glassy In₂O₃, one H2 molecule / r2SCAN on r2SCAN+rVV10 geometries (remark: not checked against measurements; a learned potential made the glass; for the intact gas, which may also react with the glass; in some cells a lower path may be missing, or the barrier is only a lower bound for its path) / median of ETS − E_gas for permeation over 5 cells (TS: highest point of the easiest path through the glass, gas: free-gas reference state) 2.15 eV / median of ETS − E_min for diffusion over 5 cells (TS: highest point of the easiest path through the glass, min: lowest-energy site) 1.84 eV
glassy GeS₂, one Ne atom, at one cell's bottleneck, centred 2.5 Å from the nearest atom of the undisturbed glass, closest contact Ne to S 2.80 Å / rev-vdW-DF2 on r2SCAN+rVV10 geometries (remark: not checked against measurements; a learned potential made the glass; the top is approximate, as no saddle converged) / activation energy for permeation, from the gas phase to the top of the easiest path through the glass 0.40 eV / migration barrier from the lowest-energy site to the highest saddle point on the most favorable path through the glass 0.48 eV
amorphous TiSi2O6, one Ar atom, at one cell's bottleneck, in a ring of 3 Ti, 4 Si and 7 O atoms, centred 2.19 Å from the nearest atom of the undisturbed glass, closest contact Ar to O 2.59 Å / r2SCAN+rVV10 (remark: not checked against measurements; a learned potential made the glass) / activation energy for permeation, from the gas phase to the top of the easiest path through the glass 1.45 eV / ΔE_ZPE for the barrier to permeation 0.03 eV
glassy GeO₂, one HF molecule / PBE0-D3(BJ) on r2SCAN+rVV10 geometries (remark: not checked against measurements; a learned potential made the glass; in some cells a lower path may be missing, or the gas reacts beyond the saddle, or one of the path's saddles is unconfirmed, so the barrier may be too low) / median of ETS − E_gas for permeation over 5 cells (TS: highest point of the easiest path through the glass, gas: free-gas reference state) -0.03 eV / median of ETS − E_min for diffusion over 5 cells (TS: highest point of the easiest path through the glass, min: lowest-energy site) 0.58 eV
glassy MgSiO₃, one triplet O2 molecule, at one cell's bottleneck, in a ring of 2 Mg, 4 Si and 6 O atoms, centred 2 Å from the nearest atom of the undisturbed glass, closest contact O to O 2.31 Å / r2SCAN+rVV10 (remark: not checked against measurements; a learned potential made the glass; bonds of the glass change; the search can miss sites where the gas takes an electron or reacts; a lower path may be missing) / activation energy for permeation, from the gas phase to the top of the easiest path through the glass 2.34 eV / migration barrier from the lowest-energy site to the highest saddle point on the most favorable path through the glass 2.24 eV / ΔE_ZPE for the barrier to permeation 0.06 eV
glassy WO₃, one Ar atom / PBE0-D3(BJ) on r2SCAN+rVV10 geometries (remark: not checked against measurements; a learned potential made the glass; its cells are open ones, with large voids; in some cells one of the path's saddles is unconfirmed, so the barrier may be too low, or a lower path may be missing, or the top is approximate, as no saddle converged) / median of ETS − E_gas for permeation over 3 cells (TS: highest point of the easiest path through the glass, gas: free-gas reference state) -0.09 eV
glassy SnO₂, one H2O molecule / rev-vdW-DF2 on r2SCAN+rVV10 geometries (remark: not checked against measurements; a learned potential made the glass; for the intact gas, which may also react with the glass; may be too low, as a cell with no path isn't counted; in some cells the barrier is only a lower bound for its path) / barrier to permeation (highest point of the easiest path through the glass, relative to the free gas, median from one cell) 2.52 eV / barrier to diffusion (highest point of the easiest path through the glass, relative to the lowest site, median from one cell) 2.98 eV
amorphous LaAlO3, one He atom, at one cell's bottleneck, in a ring of 3 Al, 1 La and 4 O atoms, centred 2.04 Å from the nearest atom of the undisturbed glass, closest contact He to O 2.20 Å / rev-vdW-DF2 on r2SCAN+rVV10 geometries (remark: not checked against measurements; a learned potential made the glass) / activation energy for permeation, from the gas phase to the top of the easiest path through the glass 1.14 eV
glassy La₂Si₂O₇, one H2O molecule, at one cell's bottleneck, in a ring of 2 La, 3 Si and 5 O atoms, centred 1.29 Å from the nearest atom of the undisturbed glass, closest contact H to O 1.82 Å / r2SCAN on r2SCAN+rVV10 geometries (remark: not checked against measurements; a learned potential made the glass; bonds of the glass change; for the intact gas, which may also react with the glass; a lower path may be missing) / activation energy for permeation, from the gas phase to the top of the easiest path through the glass 0.88 eV
amorphous GeSe2, one Ne atom, at one cell's bottleneck, in a ring of 11 Ge and 11 Se atoms, centred 2.49 Å from the nearest atom of the undisturbed glass, closest contact Ne to Se 2.75 Å / r2SCAN+rVV10 (remark: not checked against measurements; a learned potential made the glass; the top is approximate, as no saddle converged) / activation energy for permeation, from the gas phase to the top of the easiest path through the glass 0.26 eV / migration barrier from the lowest-energy site to the highest saddle point on the most favorable path through the glass 0.38 eV / ΔE_ZPE for the barrier to permeation 0.02 eV
amorphous Na2Si2O5, one H2O molecule / PBE0-D3(BJ) on r2SCAN+rVV10 geometries (remark: not checked against measurements; a learned potential made the glass; for the intact gas, which may also react with the glass; in some cells one of the path's saddles is unconfirmed, so the barrier may be too low, or a lower path may be missing) / median of ETS − E_gas for permeation over 5 cells (TS: highest point of the easiest path through the glass, gas: free-gas reference state) 0.24 eV / median of ETS − E_min for diffusion over 5 cells (TS: highest point of the easiest path through the glass, min: lowest-energy site) 1.38 eV
glassy Hf₂Si₂O₅N₂, one Ar atom, at one cell's bottleneck, in a ring of 1 Hf, 5 Si, 4 N and 2 O atoms, centred 2.06 Å from the nearest atom of the undisturbed glass, closest contact Ar to O 2.43 Å / PBE0-D3(BJ) on r2SCAN+rVV10 geometries (remark: not checked against measurements; a learned potential made the glass) / activation energy for permeation, from the gas phase to the top of the easiest path through the glass 2.99 eV
amorphous MgAl2O4, one N2 molecule, at one cell's bottleneck, in a ring of 5 Al, 1 Mg and 6 O atoms, centred 1.71 Å from the nearest atom of the undisturbed glass, closest contact N to O 2.21 Å / r2SCAN on r2SCAN+rVV10 geometries (remark: not checked against measurements; a learned potential made the glass; bonds of the glass change; the gas is partly an ion, which semilocal DFT favours; a lower path may be missing) / activation energy for permeation, from the gas phase to the top of the easiest path through the glass 4.00 eV / migration barrier from the lowest-energy site to the highest saddle point on the most favorable path through the glass 3.02 eV
amorphous As2Se3, one CH4 molecule, at one cell's bottleneck, centred 2.2 Å from the nearest atom of the undisturbed glass, closest contact H to As 2.57 Å / r2SCAN on r2SCAN+rVV10 geometries (remark: not checked against measurements; a learned potential made the glass; one of the path's saddles is unconfirmed, so the barrier may be too low; a lower path may be missing) / activation energy for permeation, from the gas phase to the top of the easiest path through the glass 1.42 eV / migration barrier from the lowest-energy site to the highest saddle point on the most favorable path through the glass 1.25 eV
glassy CaMgSi₂O₆, one H2 molecule, at one cell's bottleneck, in a ring of 1 Mg, 4 Si and 5 O atoms, centred 1.88 Å from the nearest atom of the undisturbed glass, closest contact H to Mg 1.98 Å / rev-vdW-DF2 on r2SCAN+rVV10 geometries (remark: not checked against measurements; a learned potential made the glass; bonds of the glass change; a lower path may be missing) / activation energy for permeation, from the gas phase to the top of the easiest path through the glass 1.17 eV / migration barrier from the lowest-energy site to the highest saddle point on the most favorable path through the glass 1.09 eV
amorphous Si₃₀B₈O₇₂ (borosilicate glass, 4 B : 15 Si), one N2 molecule, at one cell's bottleneck, in a ring of 7 Si, 3 B and 10 O atoms, centred 2.42 Å from the nearest atom of the undisturbed glass, closest contact N to B 2.66 Å / PBE0-D3(BJ) on r2SCAN+rVV10 geometries (remark: not checked against measurements; the glass is a bond-switching model) / activation energy for permeation, from the gas phase to the top of the easiest path through the glass 0.40 eV / migration barrier from the lowest-energy site to the highest saddle point on the most favorable path through the glass 0.72 eV
glassy ZrSiO₄, one Ar atom, at one cell's bottleneck, in a ring of 5 Zr, 4 Si and 9 O atoms, centred 1.83 Å from the nearest atom of the undisturbed glass, closest contact Ar to O 2.57 Å / r2SCAN+rVV10 (remark: not checked against measurements; a learned potential made the glass; bonds of the glass change) / activation energy for permeation, from the gas phase to the top of the easiest path through the glass 1.66 eV / migration barrier from the lowest-energy site to the highest saddle point on the most favorable path through the glass 1.32 eV / ΔE_ZPE for the barrier to permeation 0.02 eV